Calculated properties

Crystal; Symmetry; System; Theory; Remark; Isotropic hyperfine coupling constant of ⁶⁷Zn [MHz]; Zn-67 anisotropic HFCC A_dip (A∥ = A_iso + 2A_dip) [MHz]
wurtzite zinc monoxide; -; zinc-site vacancy, charge +1, spin 3/2, about C3v symmetry, nucleus: Zn with 4 O at 1.94 to 2.01 Å, 2.01 Å from the atom with the most spin, mean of 3 alike; DFT-HSE06; the isotropic part lacks core polarization; -6.39; 0.76
indium gallium zinc oxide (InGaZnO4); P2/m, No. 10; zinc on the gallium site adjacent to substitutional nitrogen on the oxygen site, Ga and Zn ordered in rows, charge +1, spin 1/2, on the O site with 2 Ga and 2 Zn at a mean 1.99 Å, about Cs symmetry, nucleus: Zn with 4 O at 1.91 to 2.01 Å, part of the defect, 3.16 Å from the atom with the most spin; DFT-HSE06; "this charge is never the stable one; the isotropic part lacks core polarization"; -0.27; 0.10